DFT results

At the HSE06 level, a (110)-oriented Mn₂RuSn surface [F4̄3m] (8.6-Å-thick slab) (remark: doubtful) shows a work function φ of 4.5 eV.

According to r2SCAN, Cs substituting for K in KAuBr6 [P-1] (1 in 4) has a substitutional energy of -0.3 eV.

At the PBEsol level, a (112̄0)-oriented film of Sc₄Pt₂CuZn (~9 Å thick ({110} of the parent cubic lattice), outermost Cu replaced by Fe) shows a work function φ of 3.6 eV.

At the vdW-DF3-opt2 level, V₃SiC [Pnma] shows an electronic density of states near the Fermi level (within about 0.4 eV) of 0.639 states/eV per atom.